First-principles data

binary-encounter-Bethe (BEB) theory on Hartree-Fock orbitals with an ωB97M-V threshold predicts that gaseous SiH2(SMe) (name: dihydrido(methanethiolato)silicon) (remark: not checked against measurements) has a total electron-impact ionization cross section at 8 eV of 0.0468 Å², a total electron-impact ionization cross section at 10 eV of 0.422 Å², a total electron-impact ionization cross section at 12 eV of 1.05 Å², a total electron-impact ionization cross section at 15 eV of 2.47 Å², a total electron-impact ionization cross section at 20 eV of 5.00 Å² and a total electron-impact ionization cross section at 30 eV of 8.38 Å².
r2SCAN+rVV10 gives a threefold-coordinated Si atom with one dangling bond and three N neighbours, near the interface between Si3N4 and the polar faces of Al0.25Ga0.75N (5.1 Å into the amorphous Si3N4 from interface 2, the N face, (000-1), of Al0.25Ga0.75N against Si3N4, total charge 0, reaction: Si-H + H′2 → Si-H′ + HH′) (remark: one path at one site in one model; not checked against measurements) a forward barrier of 2.28 eV.
r2SCAN on HSE06 geometries gives a vacancy of O in α-quartz SiO2 (space group P3221) (charge -1, spin 1/2, about C1 symmetry, nucleus: O with 2 Si at 1.61 Å, 3.88 Å from the atom with the most spin) (remark: a lower, rearranged state exists) a quadrupole coupling eQVzz/h of ¹⁷O of -5.31 MHz and a net spin on the atom (in its Voronoi cell) of 0.014 electrons.
scalar-relativistic ωB97M-V predicts that an isolated pair of neutral O and Sn atoms (lowest electronic state found, classical scattering by the repulsive part of the potential, by centre-of-mass energy) (remark: not checked against measurements) has a momentum-transfer cross section (at 100 eV) of 3.08 Å², a momentum-transfer cross section (at 300 eV) of 1.80 Å², a momentum-transfer cross section (at 1000 eV) of 0.890 Å² and a momentum-transfer cross section (at 3000 eV) of 0.405 Å².
r2SCAN+rVV10//rev-vdW-DF2 predicts that MoO2Cl2 on Si-terminated tetragonal MoSi2(112) with 12.1 preadsorbed O atoms per nm² (surface cell area 1.24 nm²) (remark: the same calculation in rev-vdW-DF2 missed its lab check on clean surfaces; the surface itself rearranges; an adsorbed state may be short-lived; it may split as it lands; the layer has a lower arrangement that the search missed; may include a further rebuilding of the surface; it binds differently on the clean surface) has a change in adsorption energy from the clean surface (positive if weaker) of 1.65 eV.
r2SCAN gives an O atom (bonded to 2 In and 1 Ga; 3.75 Å from the defect) at an O vacancy (charge 0; the missing O was bonded to 1 In, 1 Ga and 2 Zn; nearest metals Ga at 1.7 Å, Zn at 1.7 Å, In at 2.6 Å, Zn at 2.8 Å and Ga at 3.7 Å) in amorphous InGaZnO4 (cooled at 3 K/ps) (remark: not checked against measurements; a learned potential made the glass; with the core hole its sign may differ) an initial-state O 1s binding-energy shift (relative to its element's mean in the defect-free film) of 0.18 eV and an initial-state O 1s binding-energy shift (relative to the same atom without the defect) of 0.27 eV.
optB88-vdW//rev-vdW-DF2 gives the reaction HN(CH3)2* → N(CH3)2* + H* on Al/Ni-terminated NiAl(110) (remark: the same calculation in rev-vdW-DF2 missed its lab check) an activation barrier from the adsorbed reactant of 1.06 eV and an energy of the transition state relative to the gas-phase reactant of -0.10 eV.
PBEsol on HSE06 geometries predicts that the model's 23 Si atoms bonded to four O in the amorphous SiO2 in a stack of SiO2/4H-SiC(1-100) (remark: atoms' shifts narrowly missed their lab check; one small model of the interface; the frozen core made Si's shifts 12% too large in test molecules; includes this model's interface dipole) has a mean initial-state Si 2p binding-energy shift (relative to the mean line inside the 4H-SiC) of 0.96 eV, a lowest initial-state Si 2p binding-energy shift (relative to the mean line inside the 4H-SiC) of 0.54 eV and a highest initial-state Si 2p binding-energy shift (relative to the mean line inside the 4H-SiC) of 1.56 eV.
PBE0-D3(BJ)//ωB97X-D3(BJ) gives the gas-phase abstraction Ru(EtCp)2 + OH → Ru(cyclo[C(CHCH3)CHCHCHCH])(EtCp) + H2O (remark: the same calculation in ωB97M-V missed its lab check on transition metals' reaction enthalpies) a reaction enthalpy at 298 K of -117.6 kJ/mol.
CCSD(T)//PBE0-D3(BJ) gives the gas-phase reaction Mo(NtBu)2H(NMe2) → Mo(NtBu)2 + HNMe2 (remark: not checked against measurements; the saddle lies below the separated products; the products need a change of spin) an activation enthalpy at 298 K (one step) of 172.0 kJ/mol.
rev-vdW-DF2//r2SCAN+rVV10 predicts that the reaction [C5H7O2]* + Mo(NtBu)2(NMe2)2 → NMe2* + [C5H7O2]Mo(NtBu)2(NMe2)* (Mo(NtBu)2(NMe2)2 = bis(tert-butylimido)bis(dimethylamido)molybdenum) at a full inhibitor layer of acetylacetone (enol) (bound by Hacac → C5H7O2* + ½ H2; 2.7 per nm²), less one molecule per cell, on bare (110) face of tungsten (1.48 nm² supercell) (remark: not checked against measurements) has a reaction energy (from the separated reactants to the adsorbed products) of -0.44 eV.
transition-state theory on r2SCAN+rVV10 gives bis(ethylbenzene)molybdenum adsorbed on bare (100) face of TiN (1.16 nm² supercell) (remark: not checked against measurements; a structure isn't fully relaxed) a Arrhenius activation energy of molecular desorption (250 °C) of 1.18 eV, a log10 of the prefactor of molecular desorption in s⁻¹ (250 °C) of 18.0, a log10 of the rate constant of molecular desorption in s⁻¹ (150 °C) of 3.9, a log10 of the rate constant of molecular desorption in s⁻¹ (250 °C) of 6.6, a log10 of the rate constant of molecular desorption in s⁻¹ (350 °C) of 8.4 and a log10 of the rate constant of molecular desorption in s⁻¹ (450 °C) of 9.7.
B2GP-PLYP-D3(BJ)//ωB97X-D3(BJ) gives the gas-phase electron-impact dissociative ionization e + Zr(SH)4 → Zr(SH)3⁺ + SH + 2e (remark: not checked against measurements) a thermochemical threshold energy at 0 K of 10.83 eV.
transition-state theory on rev-vdW-DF2//r2SCAN+rVV10 predicts that tetrakis(dimethylamido)hafnium adsorbed on a full inhibitor layer of pivalic acid (bound by tBuCOOH → C5H9O2* + ½ H2; 3.4 per nm²), less one molecule per cell, on bare (111) face of copper (1.48 nm² supercell) (remark: not checked against measurements; the inhibitors move aside, over an unknown barrier; with estimated vibrations) has a log10 of the rate constant of molecular desorption in s⁻¹ (150 °C) of 12.6.
a collision-limit estimate on ωB97M(2)//PBE0-D3(BJ) gives the gas-phase reaction InH3(CO) → InH3 + CO (remark: not checked against measurements; at the collision or kT/h limit) a log10 of an upper bound on the high-pressure rate constant in s⁻¹ (300 °C) of 13.1.
ωB97M-V//ωB97X-D3(BJ) predicts that the gas-phase ion-pair formation e⁻ + MoCl(NCMe) → MoCl⁻ + MeCN⁺ + e⁻ (NCMe: acetonitrile) (remark: not checked against measurements; a ground state's spin is unsure) has a thermochemical threshold energy at 0 K of 12.06 eV.
ωB97M-V//ωB97X-D3(BJ) predicts that the gas-phase fragmentation of precursor ion [W(OH)]⁻ to product ion [OH]⁻ by neutral loss of W (remark: not checked against measurements; includes a large, rough spin-orbit shift; a ground state's spin is unsure) has a dissociation energy at 0 K of 3.78 eV.
LDA on r2SCAN+rVV10 geometries predicts that an unsupported (011) nanosheet comprising 8 cationic layers of orthorhombic Pca21-ZrO2 (polar c axis, 1×2 supercell, 1 F⁻ adsorbed on the positive surface and as many O replaced by F on the negative surface per 76 Å² cell) (remark: not checked against measurements) has an energy of the crystal that it was cut from relative to the bulk monoclinic (P21/c) phase of 40.1 meV per cation.
ωB97M-V/C-PCM//B3LYP-D4 predicts that Si cluster model SiH(SiH3)2-SiH3 undergoing Si-Si oxidation by aqueous peroxyacetic acid (single-step oxidation in 1 M etchant, 3 extra water molecules treated explicitly) (remark: this method missed its lab check; the change with temperature is unreliable) has a log10 of the Eyring rate per bond in s⁻¹ (80 °C, 1 mol/L of etchant) of -6.6.
B2GP-PLYP-D3(BJ)//ωB97X-D3(BJ) gives the dissociative attachment process e + ZrClBr3 → Br⁻ + ZrClBr2 in the gas phase (remark: not checked against measurements) a thermochemical threshold energy at 0 K of 1.09 eV.
PBEsol predicts that rock-salt MgO with 1 Be for Mg in 16 formula units ((111) film clamped to the lattice of TiN, space group Cm) (remark: not checked against measurements) has a strain energy relative to the stress-free cell of 0.1 meV per formula unit, a mean in-plane stress (positive if tensile) of 0.6 GPa and an imposed biaxial strain (positive if tensile) of 0.17 %.
r2SCAN on r2SCAN+rVV10 geometries predicts that a surface Ru atom (bonded to H, 6 Al and 4 Ru; level with the adsorbate-free surface's top heavy atom) beside reacted SiHCl3 (split into Cl2Si (on Ru), H (on Ru) and Cl (on Al and Ru)) on bare (110) face of RuAl (adsorption density 1.00 nm⁻²) (remark: other products may be lower) has a Bader charge of Ru (ground state) of -1.62 e and a Bader charge of Ru (with the core hole, counting its charge) of -1.49 e.
ωB97M-V//ωB97X-D3(BJ) gives the gas-phase dissociation RuMeF⁺ → RuMe + F⁺ (remark: not checked against measurements) a dissociation energy at 0 K of 13.56 eV.
r2SCAN-D4//ωB97X-D3(BJ) gives the gas-phase dissociative electron attachment e⁻ + InMe2(Me-amd) → InMe2 + Me-amd⁻ (Me-amd: N,N'-dimethylacetamidinato) (remark: not checked against measurements) a thermochemical threshold energy at 0 K of 1.83 eV.
PBEsol + Landauer transport predicts that the Σ11 (441)/(-2-25)[1-10] asymmetric tilt grain boundary in fcc Au (remark: the same calculation in r2SCAN missed its lab check; a lower structure may exist; may depend on the cell's size) has a specific resistance of 0.207 fΩ m², a mean electron reflection probability (incident from the (441) grain) of 16.4 %, a mean electron reflection probability (incident from the (-2-25) grain) of 14.6 % and a Landauer conductance per area of 0.7456 ×10¹⁵ S/m².
r2SCAN+rVV10 gives Si(110) terminated with 1 ML H (one per top Si atom) and carrying an extra 3.2 H/nm² (1.25 nm² surface cell) (remark: a rebuilt layer, which a real surface needn't reach) a mean Bader charge before the modification (lifted surface Si bonded to 1 H of the added atoms) of 0.67 e and a mean Bader charge after the modification (lifted surface Si bonded to 1 H of the added atoms) of 2.07 e.
RPBE predicts that O diffusion along the Σ7 (321)[-111] symmetric tilt grain boundary in fcc Rh (remark: the same calculation in r2SCAN missed its lab check) has an activation energy including any defect formation (along [-111]) of 0.40 eV, an activation energy including any defect formation (along [1-45]) of 0.79 eV, an activation energy in the easiest direction minus the bulk's of -0.93 eV and an activation energy in the easiest direction minus the bulk's, plus the segregation energy of -1.87 eV.
r2SCAN predicts that one impact of a neutral 25 eV Ar atom on rearranged NH2/NH-functionalized a-Si3N4 surface (incident along the normal, on a line that passes 1.32 Å from N 3.1 Å below the top and 1.86 Å from N 2.8 Å below the top, slab at 0 K, at the moment of the greatest force on the projectile) (remark: not checked against measurements; one trajectory, not a mean; a learned potential made the glass) has a potential energy (relative to the slab at rest and the projectile far away) of 13.89 eV.
r2SCAN+rVV10 predicts that polar orthorhombic (Pca21) ZrO2 with Mo on 12.5% of the cation sites and compensating vacancies on 6.25% of the cation sites (stress-free, one quasi-random Zr26Mo4O64 cell, single domain, axis 1 the long one and 3 along the polarization as counted from fluorite) (remark: not checked against measurements; functionals disagree widely) has a piezoelectric constant d33,f of a clamped film (along c) of -5.18 pm/V.
r2SCAN predicts that h-BN-like AlN with 16.7% Er substitution on the cation sublattice, layers constrained to be planar (fully relaxed Al40Er8N48 supercell, one special quasi-random structure) (remark: not checked against measurements) has a lattice constant a of 3.396 Å and a lattice constant c of 4.369 Å.
HSE06 gives an O vacancy (charge +1; the missing O was bonded to 2 Ga and 1 Zn; nearest metals Ga at 1.8 Å, Zn at 2.0 Å, Ga at 2.7 Å, Ga at 3.2 Å and Ga at 3.7 Å) in amorphous Ga-Zn mixed oxide with a molar Ga-to-Zn ratio of 5:1 (remark: not checked against measurements; a learned potential made the glass) an energy relative to the mean of the two neighbouring charge states (positive if this form is never stable) of 0.37 eV.
binary-encounter-Bethe (BEB) theory on Hartree-Fock orbitals with an ωB97M-V threshold gives gaseous CoClBr2 (name: dibromochlorocobalt) (remark: not checked against measurements; Hartree-Fock's electronic state may differ from DFT's) a total electron-impact ionization cross section at 12 eV of 0.126 Å², a total electron-impact ionization cross section at 15 eV of 1.78 Å², a total electron-impact ionization cross section at 20 eV of 5.11 Å², a total electron-impact ionization cross section at 30 eV of 9.15 Å², a total electron-impact ionization cross section at 50 eV of 12.3 Å² and a total electron-impact ionization cross section at 70 eV of 12.8 Å².